Calculated properties

[r²SCAN on HSE06 geometries] monoclinic ZrO2 (P21/c), Ge-Mg pair (GeZr–MgZr), charge -1, spin 1/2, about C1 symmetry, nucleus: Zr with 7 O at 2.09 to 2.21 Å, 3.12 Å from the atom with the most spin (remark: this charge is never the stable one): ⁹¹Zr quadrupole coupling constant CQ = -22.9 MHz, spin-up minus spin-down electron count in the atom's Voronoi cell = -0.005 electrons
[PBEsol on HSE06 geometries] HfZrO4 (Pc), Si-vacancy pair (SiHf–VO), polar orthorhombic phase, Hf and Zr in alternate (001) planes, charge +1, spin 1/2, on the O site with 2 Hf and 2 Zr at a mean 2.19 Å, about C1 symmetry, nucleus: Zr with 6 O at 2.06 to 2.27 Å, 3.4 Å from the atom with the most spin (remark: not checked against measurements; this charge is never the stable one): ⁹¹Zr quadrupole coupling constant CQ = 47.8 MHz
[PBEsol on HSE06 geometries] ZrSiO4 (I41/amd), F on O's site next to a vacancy of Si, charge 0, spin 1/2, about Cs symmetry, nucleus: Zr with 8 O at 2.14 to 2.20 Å, 2.16 Å from the atom with the most spin: ⁹¹Zr quadrupole coupling constant CQ = 1.90 MHz, spin-up minus spin-down electron count in the atom's Voronoi cell = -0.017 electrons